Computed values

| crystal | symmetry | functional | low-frequency dielectric constant |
|---|---|---|---|
| AuBSe2 | Pna21 | HSE06 hybrid DFT | 10 |
| NaBa4Ga2B8O18Br3 | P42nm, no. 102 | r2SCAN meta-GGA | 8 |
| Ag2Sn2Te3 | R-3m, no. 166 | r²SCAN+rVV10 | 261 |
| SrSm2Se4 | I-42d | HSEsol | 19 |